DFT results

crystal & symmetry & functional & result \\
\hline
(0001)-oriented hexagonal Ta$_{2}$Te$_{3}$ surface & P6$_{3}$/mmc & r²SCAN+rVV10 & workfunction 4.4 eV \\
monoclinic CrFe$_{15}$P$_{64}$ & C2 & r²SCAN & cell volume per atom 14 Å³/atom \\
monoclinic Mg$_{15}$HgTe$_{8}$S$_{8}$ & C2 & HSEsol & calculated electronic band gap 2.9 eV \\
(100)-oriented tetragonal K$_{2}$MgSnS$_{4}$ surface & I$\bar{4}$ & r²SCAN & ionization potential (IP) 6.1 eV \\